According to DFT (LDA), MoRhAl (I4mm) has a product of resistivity and electron mean free path in the ab plane of 12.08 10⁻¹⁶ Ω m² and a ρλ along the c-axis of 27.89 10⁻¹⁶ Ω m².
According to DFT-r2SCAN, intermetallic NbRhIr<sub>2</sub> (No. 123) has a product of resistivity and electron mean free path in the ab plane of 11.18 10⁻¹⁶ Ω m² and a ρλ along the c-axis of 12.12 10⁻¹⁶ Ω m².
At the DFT-PBEsol level, intermetallic TiRuPt (No. 194) shows a product of resistivity and electron mean free path in the ab plane of 16.31 10⁻¹⁶ Ω m², a ρλ along the c-axis of 9.552 10⁻¹⁶ Ω m², a Poisson's ratio ν<sub>H</sub> in the Hill approximation of 0.368, a longitudinal wave speed c<sub>L</sub> in a polycrystal of 5.120 km/s, an aggregate shear-wave velocity V<sub>S</sub> of 2.341 km/s and a Debye temperature (elastic) of 322.1 K.
At the DFT-PBEsol level, intermetallic Ca<sub>2</sub>Ag (No. 140) shows a product of resistivity and electron mean free path in the ab plane of 14.47 10⁻¹⁶ Ω m², a ρλ along the c-axis of 15.56 10⁻¹⁶ Ω m², a Poisson's ratio ν<sub>H</sub> in the Hill approximation of 0.314, a longitudinal wave speed c<sub>L</sub> in a polycrystal of 3.771 km/s, an aggregate shear-wave velocity V<sub>S</sub> of 1.965 km/s and a Debye temperature (elastic) of 211.3 K.
At the DFT-PBEsol level, CaPd2PGe (I4mm) shows a product of resistivity and electron mean free path in the ab plane of 16.38 10⁻¹⁶ Ω m², a ρλ along the c-axis of 9.733 10⁻¹⁶ Ω m², a Poisson's ratio ν<sub>H</sub> in the Hill approximation of 0.342, a longitudinal wave speed c<sub>L</sub> in a polycrystal of 4.915 km/s, an aggregate shear-wave velocity V<sub>S</sub> of 2.411 km/s and a Debye temperature (elastic) of 311.7 K.
According to DFT-PBEsol, intermetallic Sc<sub>2</sub>Sn (No. 194) has a product of resistivity and electron mean free path in the ab plane of 20.13 10⁻¹⁶ Ω m², a ρλ along the c-axis of 6.392 10⁻¹⁶ Ω m², a Poisson's ratio ν<sub>H</sub> in the Hill approximation of 0.282, a longitudinal wave speed c<sub>L</sub> in a polycrystal of 4.980 km/s, an aggregate shear-wave velocity V<sub>S</sub> of 2.743 km/s and a Debye temperature (elastic) of 325.6 K.
According to DFT-PBEsol, the vanadium germanide V<sub>3</sub>Ge (No. 123) has a product of resistivity and electron mean free path in the ab plane of 10.79 10⁻¹⁶ Ω m² and a ρλ along the c-axis of 7.834 10⁻¹⁶ Ω m².
According to DFT-PBEsol, Sc3AuGa2 (P4/mmm) has a product of resistivity and electron mean free path in the ab plane of 14.46 10⁻¹⁶ Ω m², a ρλ along the c-axis of 23.18 10⁻¹⁶ Ω m² and a Poisson's ratio ν<sub>H</sub> in the Hill approximation of 0.331.
According to AM05, Mo (No. 229) (uniaxial strain ∥ [001]: -1.5%) has a product of resistivity and electron mean free path in the ab plane of 5.819 10⁻¹⁶ Ω m², a ρλ along the c-axis of 5.666 10⁻¹⁶ Ω m², a ΔE vs. the undeformed cell of 5.143 meV per atom and a uniaxial stress (+ tensile, − compressive) of -6.886 GPa.
At the DFT-PBEsol level, the scandium nitride Sc<sub>2</sub>N (No. 141) shows a product of resistivity and electron mean free path in the ab plane of 15.06 10⁻¹⁶ Ω m², a ρλ along the c-axis of 13.05 10⁻¹⁶ Ω m², a Poisson's ratio ν<sub>H</sub> in the Hill approximation of 0.228, a longitudinal wave speed c<sub>L</sub> in a polycrystal of 7.792 km/s, an aggregate shear-wave velocity V<sub>S</sub> of 4.627 km/s and a Debye temperature (elastic) of 611.4 K.
At the DFT-PBEsol level, ordered LaNiAs<sub>0.5</sub>P<sub>0.5</sub> (No. 187) shows a product of resistivity and electron mean free path in the ab plane of 23.18 10⁻¹⁶ Ω m², a ρλ along the c-axis of 63.96 10⁻¹⁶ Ω m², a Poisson's ratio ν<sub>H</sub> in the Hill approximation of 0.307, a longitudinal wave speed c<sub>L</sub> in a polycrystal of 4.991 km/s, an aggregate shear-wave velocity V<sub>S</sub> of 2.633 km/s and a Debye temperature (elastic) of 327.3 K.
According to DFT-PBEsol, the vanadium selenide VSe (No. 187) has a product of resistivity and electron mean free path in the ab plane of 12.63 10⁻¹⁶ Ω m² and a ρλ along the c-axis of 7.734 10⁻¹⁶ Ω m².
According to DFT-PBEsol, intermetallic Ti<sub>3</sub>InGa<sub>2</sub> (No. 123) has a product of resistivity and electron mean free path in the ab plane of 8.672 10⁻¹⁶ Ω m², a ρλ along the c-axis of 35.44 10⁻¹⁶ Ω m², a Poisson's ratio ν<sub>H</sub> in the Hill approximation of 0.259, a longitudinal wave speed c<sub>L</sub> in a polycrystal of 5.609 km/s, an aggregate shear-wave velocity V<sub>S</sub> of 3.198 km/s and a Debye temperature (elastic) of 418.0 K.
According to DFT-PBEsol, the silver nickel arsenide Ag<sub>2</sub>Ni<sub>3</sub>As (No. 166) has a product of resistivity and electron mean free path in the ab plane of 12.59 10⁻¹⁶ Ω m², a ρλ along the c-axis of 11.10 10⁻¹⁶ Ω m², a Poisson's ratio ν<sub>H</sub> in the Hill approximation of 0.341, a longitudinal wave speed c<sub>L</sub> in a polycrystal of 4.978 km/s, an aggregate shear-wave velocity V<sub>S</sub> of 2.443 km/s and a Debye temperature (elastic) of 345.8 K.
At the DFT-r2SCAN level, intermetallic Zr<sub>2</sub>VZn (No. 123) (with the lattice vectors of Ti<sub>2</sub>VZn) shows a product of resistivity and electron mean free path in the ab plane of 6.543 10⁻¹⁶ Ω m² and a ρλ along the c-axis of 10.91 10⁻¹⁶ Ω m².
According to DFT-PBEsol, La2RhZnC (P4/mmm) has a product of resistivity and electron mean free path in the ab plane of 16.26 10⁻¹⁶ Ω m², a ρλ along the c-axis of 10.06 10⁻¹⁶ Ω m², a Poisson's ratio ν<sub>H</sub> in the Hill approximation of 0.324, a longitudinal wave speed c<sub>L</sub> in a polycrystal of 4.507 km/s, an aggregate shear-wave velocity V<sub>S</sub> of 2.301 km/s and a Debye temperature (elastic) of 276.3 K.